Computed values

Task: estimate the one-shot HSE06 on r²SCAN+rVV10 orbitals and geometries result for a freestanding HfO2 membrane with (110) faces and 8 cation layers, derived from the polar oIII polymorph (Pca2_1) (polar axis c, with 1 HF taken up on each face per 36 Å² cell) (remark: this method missed its lab check; sensitive to the arrangement of H; the k-mesh can miss a band edge).
Answer: ionisation energy (from the bulk band edge, mean of both faces) 8.40 eV

Q: What does r2SCAN give for an In atom (bonded to 6 O; 2.82 Å from the defect) at interstitial H (charge +1; as a hydroxyl; nearest metals In at 2.6 Å, In at 2.6 Å, Ga at 2.8 Å, In at 2.8 Å and In at 3.2 Å) in amorphous In-Ga oxide (In:Ga = 3:1) (remark: such values missed their lab check, which had only other elements; a learned potential made the glass; includes a lasting rearrangement of the glass)?
A: The quadrupole coupling C_Q of ¹¹⁵In is 266 MHz and the field-gradient asymmetry η is 0.49.

Task: estimate the LAK + Landauer transport result for the Mo-doped Σ3 (111)[1-10] coherent twin grain boundary of fcc Cu (substituting for Cu, 3.01 solute atoms per nm²) (remark: the same calculation in r2SCAN missed its lab check on pure metals' clean boundaries; the solute hardly binds there; the solute's site lies off the boundary plane; may not be converged).
Answer: specific resistance added to the clean boundary's 0.881 fΩ m², specific resistance 0.907 fΩ m², mean electron reflection probability 50.3 % and Landauer conductance per area 0.5546 ×10¹⁵ S/m²

Q: What does r²SCAN+rVV10 give for a C atom (in C6H6N; bonded to N and 2 C) of the adsorbed product of the step OH* + aniline → NHPh* + H2O on (111) facet of MgO, hydroxylated to 13.1 bridging OH per nm² (coverage 1.09 per nm²) (remark: the product may have lower forms)?
A: The bond length C-N is 1.38 Å, the bond length C-C is 1.42 Å and the height above the adsorbate-free surface's top heavy atom is 1.8 Å.

Task: estimate the harmonic transition-state theory on RPBE//rev-vdW-DF2 result for CO2* decomposition into CO* and O* on ruthenium (0001) precovered with 5.9 CO nm⁻² (1.02 nm² cell).
Answer: log10 of the backward rate constant in s⁻¹ (300 °C, per site at unit coverages) -0.9

Task: estimate the DD-PBE0 on HSE06 geometries result for a Sn vacancy (V_Sn) in cassiterite (tin dioxide) (charge -3, spin 1/2, about C1 symmetry, nucleus: Sn with 6 O at 1.94 to 2.10 Å, 4.74 Å from the atom with the most spin) (remark: the isotropic part lacks core polarization).
Answer: isotropic ¹¹⁹Sn hyperfine coupling a 12.3 MHz and axial ¹¹⁹Sn hyperfine coupling b (A∥ = a + 2b) -1.07 MHz

Q: What does ωB97M-V/SMD//B3LYP-D4 give for the aqueous cleavage of the B-O bond of [B(OH)3-OH]⁻ by HF (3 further explicit waters, etchant at 1 mol/L, dissociative path) (remark: this method missed its lab check)?
A: The gas-phase electronic part of the Gibbs energy barrier at 25 °C is 76.4 kJ/mol, the continuum solvation part of the Gibbs energy barrier at 25 °C is -43.0 kJ/mol, the zero-point part of the Gibbs energy barrier at 25 °C is -6.9 kJ/mol, the thermal enthalpy part of the Gibbs energy barrier at 25 °C is 1.4 kJ/mol and the entropic (-TΔS) part of the Gibbs energy barrier at 25 °C is -2.5 kJ/mol.

Task: estimate the r2SCAN result for diffusion of the Al self-interstitial along the metastable form of the coincidence interface of IrAl(110) with O-terminated α-quartz SiO2(0001) (matched at 10:6 surface cells, rotated by 0°, SiO2 strained by 1.4% and -0.6%) (remark: this method missed its lab check; an idealized interface; the clean interface may be only metastable).
Answer: migration barrier (along [001]) 2.12 eV, migration barrier (along [1-10]) 2.03 eV, migration barrier in the easiest direction minus the bulk's 1.44 eV and migration barrier in the easiest direction minus the bulk's, plus the segregation energy -9.40 eV

Q: What does r²SCAN+rVV10 give for indium-doped tetragonal HfO2 (space group P42/nmc) with In on 18.8% of its cation sites and compensating vacancies on 4.69% of its O sites (stress-free, one quasi-random Hf26In6O61 cell) (remark: the tetragonal cell is distorted, and is tetragonal only on average)?
A: The mean Born effective charge of In is 3.56 e, the mean Born effective charge of Hf is 5.15 e and the mean Born effective charge of O is -2.54 e.

Task: estimate the r²SCAN+rVV10 result for TiF4 adsorbed on bare NiSi(010), in the setting Pnma, whose b is the shortest axis (coverage 0.89 per nm², intact) (remark: partly dissociated, with a bond stretched by over 18%; the thin slab distorts; the surface is metastable, as it has a lower form).
Answer: net Bader charge on the adsorbate -1.16 e, work function change on adsorption 0.27 eV and magnitude of the adsorbate's Hirshfeld spin moment 0.75 μB

Q: What does PBEsol give for antipolar orthorhombic (Pbca) Hf0.5Zr0.5O2 doped with 12.5 cat.% B, charge-compensated by oxygen vacancies on 3.12% of the O sites (stress-free, one quasi-random Hf14Zr14B4O62 cell) (remark: not checked against measurements)?
A: The shortest edge of the pseudocubic cell is 5.018 Å, the middle edge of the pseudocubic cell is 5.085 Å and the longest edge of the pseudocubic cell is 5.199 Å.

Q: What does LAK on r²SCAN geometries give for an O atom (bonded to 2 In and 1 Ga at 1.82 to 2.29 Å) in amorphous InGaZnO4 of low density (5.24 g/cm³) (defect-free, quenched sample 3) (remark: such values missed their lab check; a learned potential made the glass)?
A: The quadrupole coupling C_Q of ¹⁷O is 3.99 MHz.